substitutional Ga on Si site 2 (6 Ti and 3 Si neighbors) in the film of the amorphous Ti0.50Si0.50/Si contact (sample 6) was studied in PET-MAD (a learned potential, unrelaxed), where its segregation energy relative to the bulk equals 0.207 eV.

Within PET-MAD (a learned potential), a Σ7(123) grain boundary in Mo with P in hole 1 and Cl for its roomy atom is found to have a mean segregation energy ΔE_seg per point defect of -1.64 eV, a γ_GB of -1.09 J m⁻² and a GB excess volume of 1.73 Å.